Simulation summary

| crystal | system | theory | remark | height of the Fermi level above the conduction band bottom in the undoped crystal with the same free-electron density and a uniform neutralising background [eV] |
|---|---|---|---|---|
| C2/m β-Ga2O3 with 8.33% Si-for-Ga substitution (3.2×10²¹ dopants per cm³) | ordered array of neutral impurities, 4 nearest-neighbor O, pure host's r2SCAN lattice, spin-orbit coupling neglected | TASK on r²SCAN geometries | not checked against measurements | 1.837 |